Simulation summary

crystal & symmetry & system & functional & remark & result \\
\hline
interstitial O near the interface of amorphous ZrO2 on amorphous Al2O3 & - & 2.7 Å into the amorphous Al2O3 from interface 1, bonded to 1 Al + 1 O at charge +2, bonded to 2 Al + 1 Zr at charge -2 & TASK & one site in one model; shallow levels aren't counted; its depth differs with its charge & preferred charge state for a Fermi level at the valence band top of amorphous ZrO2 2 e; stable charge state at the CBM of amorphous ZrO2 -2 e \\
AbC CaB-stacked PtSSe on SnS2, with PtSSe ordered S-Pt-Se from the bottom & - & stacking listed bottom to top, anions in uppercase, layers strained to a common in-plane lattice constant & rev-vdW-DF2 & not checked against measurements & change in electrostatic potential from the bottom vacuum to the top vacuum 642.7 mV \\
ZrB2 & #191 & V_B–C complex, 3 B in the C coordination shell, counting B vacancy formation relative to pure B, C supplied by CH4 with loss of H2 & RPBE on rescaled r2SCAN geometries & not checked against measurements & solution energy E_sol excluding zero-point energy 3.17 eV; solution energy with zero-point vibrational energy (ZPVE) evaluated at the r2SCAN level 2.62 eV \\
non-crystalline In–Ga–Zn oxide with [In]:[Ga]:[Zn] = 1:2:1 & - & O atom (bonded to 1 In and 2 Ga at 1.83 to 2.24 Å), quenched, defect-free, sample ID 8 & HSE06 on r2SCAN geometries & such values missed their lab check; a learned potential made the glass & ¹⁷O QCC (C_Q) 5.67 MHz \\
near-interface oxygen vacancy in the a-Al2O3/SnO(001) stack & - & 7.6 Å deep in SnO, measured from interface 2, 4-fold coordinated by Sn & HISS & one site in one model; not converged with the cell's size; the same calculation in HSE06 missed its lab check & U_eff (q = +1) 0.22 eV \\
GaN & - & Mo interstitial, charge state +4 & DFT (r2SCAN) & such values missed their lab check, which had only other elements & initial-state Ga 2p core-level shift ΔEB with respect to the perfect crystal for the atom at 2.4 Å from the defect centre 2.35 eV; Ga 2p BE(defective) − BE(pristine), initial state only, 2-atom mean for the lower-valued of 2 kinds of site at 2.6 Å from the defect centre 2.08 eV; average initial-state Ga 2p core-level shift (CLS, binding-energy scale) from pristine bulk for 2 atoms in the shell 2.6 Å from the defect center, higher in value of the shell's 2 environments 2.27 eV; initial-state Ga 2p core-level shift ΔEB with respect to the perfect crystal for the atom at 2.9 Å from the defect centre 1.63 eV; initial-state Ga 2p core-level binding-energy shift relative to the perfect crystal, averaged over 2 atoms 3.6 Å from the defect center 1.38 eV \\
polar Pca2₁ phase of ZrO2 with 3.12 cat.% Mg and 3.12 cat.% W & - & stress-free, one Zr30MgWO64 SQS, most favourable unconstrained ferroelectric reversal path identified in a cell of 32 f.u. & HSE06 on r2SCAN+rVV10 geometries & - & computed electronic band gap (at the transition state) 4.49 eV \\
amorphous In-Ga oxide (In:Ga = 1:2) & - & O atom (bonded to 3 Ga; 2.39 Å from the defect) at interstitial H (charge -1; as H on metal; nearest metals Ga at 1.6 Å, Ga at 2.2 Å, Ga at 2.6 Å, In at 2.8 Å and Ga at 3.1 Å) & DFT (r2SCAN) & not checked against measurements; a learned potential made the glass; usually not the lowest form at this charge; without the cell's charged background, about 0.2 eV higher per unit of positive charge; with the core hole its sign may differ & O 1s binding energy shift without final-state effects, relative to the O average in the defect-free film -0.62 eV; O 1s BE shift (initial state only, same atom, defective minus pristine) -0.04 eV \\